Formula & System & Method & Remark & ΔV_vac relative to the unmodified surface, referenced to the bulk-like potential in the slab interior [eV] \\
\hline
initially clean, unterminated 4H-SiC(11-20) after adsorbing 1.9 nm⁻² of F & 1.07 nm^2 surface supercell & rev-vdW-DF2//r²SCAN+rVV10 & r2SCAN+rVV10 missed its lab check on level shifts & 0.35 \\